Calculations on H2O adsorbed on a full inhibitor layer of bis(dimethylamino)dimethylsilane (bound by SiMe2(NMe2)2 + H* → SiC4H12N* + C2H7N; 2.1 per nm²) on amorphous SiO2 with 4.1 OH per nm² (1.45 nm² cell) with transition-state theory on ωB97M-V//r2SCAN+rVV10 (remark: r2SCAN+rVV10 missed its lab check on layers' densities and losses; one patch of a glass that a learned potential made; the slab has a lower form) yield a Arrhenius activation energy of molecular desorption (250 °C) of 0.50 eV, a log10 of the rate constant of molecular desorption in s⁻¹ (150 °C) of 11.1, a log10 of the rate constant of molecular desorption in s⁻¹ (250 °C) of 12.3 and a log10 of the rate constant of molecular desorption in s⁻¹ (350 °C) of 13.0.
With transition-state theory on r2SCAN+rVV10, we obtain for tricarbonyl(trimethylenemethane)ruthenium adsorbed on a full inhibitor layer of benzotriazole (bound by benzotriazole → C6H5N3*; 1.9 per nm²), less one molecule per cell, on bare (0001) face of ruthenium (1.57 nm² supercell) (remark: not checked against measurements; with estimated vibrations) a Arrhenius activation energy of molecular desorption (250 °C) of 3.80 eV, a log10 of the prefactor of molecular desorption in s⁻¹ (250 °C) of 18.2, a log10 of the rate constant of molecular desorption in s⁻¹ (150 °C) of -27.1, a log10 of the rate constant of molecular desorption in s⁻¹ (250 °C) of -18.5 and a log10 of the rate constant of molecular desorption in s⁻¹ (350 °C) of -12.6.
With transition-state theory on optB88-vdW//r2SCAN+rVV10, we obtain for HfI4 adsorbed on a full inhibitor layer of butanal (bound by butanal → C4H8O*; 0.9 per nm²) on amorphous Si3N4 with 4.3×10¹⁴ cm⁻² NH2 and 4.3×10¹⁴ cm⁻² NH (1.16 nm² supercell) (remark: not checked against measurements; one patch of a glass that a learned potential made; the slab has a lower form; with estimated vibrations) a Arrhenius activation energy of molecular desorption (250 °C) of 1.74 eV, a log10 of the rate constant of molecular desorption in s⁻¹ (150 °C) of -1.4, a log10 of the rate constant of molecular desorption in s⁻¹ (250 °C) of 2.6 and a log10 of the rate constant of molecular desorption in s⁻¹ (350 °C) of 5.3.
With transition-state theory on optB88-vdW//r2SCAN+rVV10, we obtain for MoOCl4 adsorbed on a full inhibitor layer of butanethiol (bound by BuSH → C4H9* + S* + ½ H2; 2.7 per nm²), less one molecule per cell, on bare (110) face of tungsten (1.48 nm² supercell) (remark: not checked against measurements; with estimated vibrations) a Arrhenius activation energy of molecular desorption (400 °C) of 4.56 eV, a log10 of the rate constant of molecular desorption in s⁻¹ (250 °C) of -26.1, a log10 of the rate constant of molecular desorption in s⁻¹ (400 °C) of -16.2 and a log10 of the rate constant of molecular desorption in s⁻¹ (550 °C) of -10.0.